Calculated properties

Calculations on t-Hf0.5Zr0.5O2:K (P42/nmc) with 6.25% K on the cation sublattice and 4.69% charge-compensating V_O on the O sublattice (no applied stress, one SQS realization with cell contents Hf15Zr15K2O61) with r2SCAN+rVV10 (remark: the tetragonal cell is distorted, and is tetragonal only on average) yield an average QTAIM atomic charge of K of 0.81 e, an average QTAIM atomic charge of Hf of 2.72 e, an average QTAIM atomic charge of Zr of 2.69 e and an average QTAIM atomic charge of O of -1.36 e.